Computed values

With DFT-r2SCAN, we obtain for Ho5S7 [C2/m, #12] (remark: metallic, and in good metals electrons carry most of the heat) an electronic thermal conductivity from the Wiedemann–Franz law at 300 K of 9.9 W/mK, a ratio of bulk modulus to shear modulus of 1.98, a longitudinal wave speed cL of 4.71 km/s, a transverse speed of sound of 2.59 km/s, a mean sound speed of 2.89 km/s, a characteristic Debye temperature Θ of 305 K and a lower limit of lattice thermal conductivity of 0.69 W/mK. With DFT-HSE06, we obtain for IrRbTeO6 [P312, #149] a largest unsigned sphere-projected magnetic moment among iridium sites of 0.89 Bohr magnetons and a largest unsigned sphere-projected magnetic moment among oxygen sites of 0.11 Bohr magnetons. Calculations on PdMoZrHf [F-43m, #216] with DFT-r2SCAN yield a real relative permittivity (n² − k²) at 633 nm of -5.8 and an Im(ε) at 633 nm of 21. Calculations on Hf2Zn2C [R-3m] with DFT-r2SCAN yield a modulus of rigidity of 60.4 GPa, an E-modulus of 153 GPa, a Poisson's ratio of 0.27, a ρ_calc of 10.3 g/cm^3, a bulk modulus of 107 GPa and a universal anisotropic index of 1.0.